First-principles data

Mg<sub>3</sub>PdIn (space group C2/m), (001) surface, 8.7 Å slab | LDA (remark: doubtful) | average DOS within approximately ±0.2 eV of the Fermi level: 0.556 states/eV per atom
Ti<sub>4</sub>InGeC<sub>2</sub> (space group P-6m2) | r²SCAN | average DOS within approximately ±0.2 eV of the Fermi level: 0.388 states/eV per atom